polar orthorhombic (Pca21) Hf0.5Zr0.5O2 with Sr on 6.25% of the cation sites and compensating vacancies on 3.12% of the O sites ((111) film at -2% biaxial strain, one quasi-random Hf15Zr15Sr2O62 cell, single domain, axis 1 the long one and 3 along the polarization as counted from fluorite) was studied in DFT (LDA) (remark: not checked against measurements), where its effective thin-film piezoelectric coefficient d33,f (substrate-clamped, along the surface normal) equals -5.82 pm/V. Within r²SCAN+rVV10, wurtzite ZnO with Cd on 25% of the cation sites ((0001) film at +2% biaxial strain, one quasi-random Zn36Cd12O48 cell, single domain) (remark: this method missed its lab check) is found to have an effective thin-film piezoelectric coefficient d33,f (substrate-clamped, along the surface normal) of 12.30 pm/V. Within DFT (LDA), polar orthorhombic (Pca21) ZrO2 with Ti on 6.25% of the cation sites (film orientation (111), biaxial strain +2%, alloy model: one Zr30Ti2O64 SQS, domain state: single, tensor axes: 1 = long axis, 3 = P direction from the fluorite reference) (remark: not checked against measurements) is found to have an effective thin-film piezoelectric coefficient d33,f (substrate-clamped, along the surface normal) of 0.20 pm/V. polar orthorhombic (Pca21) HfO2 with Mg on 3.12% of the cation sites and compensating vacancies on 1.56% of the O sites ((111) film at +3% biaxial strain, one quasi-random Hf31MgO63 cell, single domain, axis 1 the long one and 3 along the polarization as counted from fluorite) was studied in DFT (LDA) (remark: not checked against measurements; functionals disagree widely), where its effective thin-film piezoelectric coefficient d33,f (substrate-clamped, along the surface normal) equals 6.23 pm/V. wz-Al0.75Sc0.25N with a cation-site Y concentration of 16.7% ((0001)-oriented film at -1% biaxial strain, single Al28Sc12Y8N48 special quasirandom structure, monodomain) was studied in DFT (LDA) (remark: the same calculation in r2SCAN+rVV10 missed its lab check), where its effective thin-film piezoelectric coefficient d33,f (substrate-clamped, along the surface normal) equals 13.19 pm/V. Within DFT-PBEsol, w-AlN with 6.25% Zr and 2.08% compensating vacancies on the cation sublattice ((0001)-oriented film at -3% biaxial strain, single Al44Zr3N48 special quasirandom structure, monodomain) (remark: the same calculation in r2SCAN+rVV10 missed its lab check) is found to have an effective thin-film piezoelectric coefficient d33,f (substrate-clamped, along the surface normal) of 6.08 pm/V. Within DFT (LDA), polar orthorhombic (Pca21) Hf0.5Zr0.5O2 with Gd on 12.5% of the cation sites and compensating vacancies on 3.12% of the O sites (film orientation (111), biaxial strain 0%, alloy model: one Hf14Zr14Gd4O62 SQS, domain state: single, tensor axes: 1 = long axis, 3 = P direction from the fluorite reference) (remark: not checked against measurements) is found to have an effective thin-film piezoelectric coefficient d33,f (substrate-clamped, along the surface normal) of 1.48 pm/V. polar orthorhombic (Pca21) Hf0.5Zr0.5O2 with Ce on 12.5% of the cation sites (film orientation (111), biaxial strain +2%, alloy model: one Hf14Zr14Ce4O64 SQS, domain state: single, tensor axes: 1 = long axis, 3 = P direction from the fluorite reference) was studied in DFT-r2SCAN (remark: not checked against measurements), where its effective thin-film piezoelectric coefficient d33,f (substrate-clamped, along the surface normal) equals -1.86 pm/V. polar orthorhombic (Pca21) ZrO2 with Sr on 3.12% of the cation sites and compensating vacancies on 1.56% of the O sites (film orientation (111), biaxial strain 0%, alloy model: one Zr31SrO63 SQS, domain state: single, tensor axes: 1 = long axis, 3 = P direction from the fluorite reference) was studied in DFT (LDA) (remark: not checked against measurements), where its effective thin-film piezoelectric coefficient d33,f (substrate-clamped, along the surface normal) equals -2.35 pm/V. Within r²SCAN+rVV10, wz-AlN with a cation-site Lu concentration of 33.3% ((0001)-oriented film at -3% biaxial strain, single Al32Lu16N48 special quasirandom structure, monodomain) (remark: this method missed its lab check) is found to have an effective thin-film piezoelectric coefficient d33,f (substrate-clamped, along the surface normal) of 4.47 pm/V. Within DFT (LDA), polar orthorhombic (Pca21) ZrO2 with In on 6.25% of the cation sites and compensating vacancies on 1.56% of the O sites ((111) film at -2% biaxial strain, one quasi-random Zr30In2O63 cell, single domain, axis 1 the long one and 3 along the polarization as counted from fluorite) (remark: not checked against measurements) is found to have an effective thin-film piezoelectric coefficient d33,f (substrate-clamped, along the surface normal) of -3.27 pm/V. Within r²SCAN+rVV10, wz-AlN with a cation-site Y concentration of 33.3% ((0001)-oriented film at -1% biaxial strain, single Al32Y16N48 special quasirandom structure, monodomain) (remark: this method missed its lab check) is found to have an effective thin-film piezoelectric coefficient d33,f (substrate-clamped, along the surface normal) of 7.96 pm/V. polar orthorhombic (Pca21) Hf0.5Zr0.5O2 with Mg on 6.25% of the cation sites and compensating vacancies on 3.12% of the O sites ((001) film at 0% biaxial strain, one quasi-random Hf15Zr15Mg2O62 cell, single domain, axis 1 the long one and 3 along the polarization as counted from fluorite) was studied in r²SCAN+rVV10 (remark: not checked against measurements), where its effective thin-film piezoelectric coefficient d33,f (substrate-clamped, along the surface normal) equals -1.84 pm/V. polar orthorhombic (Pca21) HfO2 with Ba on 3.12% of the cation sites and compensating vacancies on 1.56% of the O sites (film orientation (111), biaxial strain 0%, alloy model: one Hf31BaO63 SQS, domain state: single, tensor axes: 1 = long axis, 3 = P direction from the fluorite reference) was studied in DFT-PBEsol (remark: not checked against measurements), where its effective thin-film piezoelectric coefficient d33,f (substrate-clamped, along the surface normal) equals -2.29 pm/V. Pca2₁ Hf0.5Zr0.5O2 (film orientation (101), biaxial strain 0%, alloy model: one Hf16Zr16O64 SQS, domain state: single, tensor axes: 1 = long axis, 3 = P direction from the fluorite reference) was studied in DFT-PBEsol (remark: not checked against measurements), where its effective thin-film piezoelectric coefficient d33,f (substrate-clamped, along the surface normal) equals -3.72 pm/V. Within DFT-r2SCAN, polar orthorhombic (Pca21) ZrO2 with Yb on 12.5% of the cation sites and compensating vacancies on 3.12% of the O sites (stress-free, one quasi-random Zr28Yb4O62 cell, single domain, axis 1 the long one and 3 along the polarization as counted from fluorite) (remark: not checked against measurements; functionals disagree widely) is found to have a d33,f piezo coefficient of a clamped thin film (c-axis direction) of -0.81 pm/V. Within r²SCAN+rVV10, HfO2, polar orthorhombic Pca21 structure, O sublattice 1.56% vacant with no charge compensation (-2% biaxially strained single-domain (001) film, Hf32O63 cell, axes 1 and 3 along the long axis and the fluorite-referenced polarization, respectively) (remark: not checked against measurements) is found to have an effective thin-film piezoelectric coefficient d33,f (substrate-clamped, along the surface normal) of -2.25 pm/V. wurtzite AlN with B on 4.17% of the cation sites ((0001) film at 0% biaxial strain, one quasi-random Al46B2N48 cell, single domain) was studied in r²SCAN+rVV10 (remark: this method missed its lab check), where its effective thin-film piezoelectric coefficient d33,f (substrate-clamped, along the surface normal) equals 3.74 pm/V. polar orthorhombic (Pca21) HfO2 with Al on 6.25% of the cation sites and compensating vacancies on 1.56% of the O sites (film orientation (001), biaxial strain +2%, alloy model: one Hf30Al2O63 SQS, domain state: single, tensor axes: 1 = long axis, 3 = P direction from the fluorite reference) was studied in DFT (LDA) (remark: not checked against measurements), where its effective thin-film piezoelectric coefficient d33,f (substrate-clamped, along the surface normal) equals -4.89 pm/V. Within r²SCAN+rVV10, wz-GaN with a cation-site Y concentration of 33.3% ((0001)-oriented film at -2% biaxial strain, single Ga32Y16N48 special quasirandom structure, monodomain) (remark: this method missed its lab check) is found to have an effective thin-film piezoelectric coefficient d33,f (substrate-clamped, along the surface normal) of 5.39 pm/V. Within DFT (LDA), polar orthorhombic (Pca21) ZrO2 with Nd on 6.25% of the cation sites and compensating vacancies on 1.56% of the O sites (film orientation (001), biaxial strain +2%, alloy model: one Zr30Nd2O63 SQS, domain state: single, tensor axes: 1 = long axis, 3 = P direction from the fluorite reference) (remark: not checked against measurements) is found to have an effective thin-film piezoelectric coefficient d33,f (substrate-clamped, along the surface normal) of -7.19 pm/V. polar orthorhombic (Pca21) HfO2 with Ce on 6.25% of the cation sites (film orientation (001), biaxial strain +2%, alloy model: one Hf30Ce2O64 SQS, domain state: single, tensor axes: 1 = long axis, 3 = P direction from the fluorite reference) was studied in DFT (LDA) (remark: not checked against measurements), where its effective thin-film piezoelectric coefficient d33,f (substrate-clamped, along the surface normal) equals -5.96 pm/V. Within DFT-PBEsol, polar orthorhombic (Pca21) HfO2 with In on 6.25% of the cation sites and compensating vacancies on 1.56% of the O sites ((111) film at -2% biaxial strain, one quasi-random Hf30In2O63 cell, single domain, axis 1 the long one and 3 along the polarization as counted from fluorite) (remark: not checked against measurements) is found to have an effective thin-film piezoelectric coefficient d33,f (substrate-clamped, along the surface normal) of -2.66 pm/V. Within DFT (LDA), polar orthorhombic (Pca21) ZrO2 with Lu on 6.25% of the cation sites and compensating vacancies on 1.56% of the O sites (film orientation (111), biaxial strain -2%, alloy model: one Zr30Lu2O63 SQS, domain state: single, tensor axes: 1 = long axis, 3 = P direction from the fluorite reference) (remark: not checked against measurements) is found to have an effective thin-film piezoelectric coefficient d33,f (substrate-clamped, along the surface normal) of -3.01 pm/V.